Simulation summary

crystal	system	functional	length of the new B-O bond in the product [Å]
hydroxylated monoclinic-phase HfO₂(1̄11) at 2.3 terminal plus 2.3 bridging OH per nm²	reaction O-H* + BBr3 → O-BBr2* + HBr (first ligand exchange), simulation cell of area 1.31 nm²	r²SCAN+rVV10	1.30